Within RPBE ΔSCF on r²SCAN+rVV10 geometries, a surface Mo atom (bonded to H and 10 Mo, and to C of the adsorbate; level with the adsorbate-free surface's top heavy atom; one of 2 alike) beside the adsorbed product of the step C5H5* → C5H4* + H* (earlier: Cp is adsorbed alone) on bare Mo(110) surface (coverage 0.89 per nm²) (remark: its lab check passed, but had no case like this; the product may have lower forms) is found to have a Mo 3d5/2 core-electron binding energy (CEBE) from EF on a scale anchored to one measured line of 227.59 eV and a Mo 3d5/2 binding energy shift relative to the substrate peak of -0.30 eV.